With DFT-r2SCAN, we obtain for an O vacancy near the o-Hf0.5Zr0.5O2(100)/a-SiO2 interface (0.7 Å into the amorphous SiO2 from interface 2, at a site bonded to 1 Hf + 1 Si) (remark: one site in one model; shallow levels aren't counted; includes a wider rearrangement of the stack; probably a metastable form) an equilibrium defect charge state for EF at the orthorhombic Hf0.5Zr0.5O2 VBM of 2 e.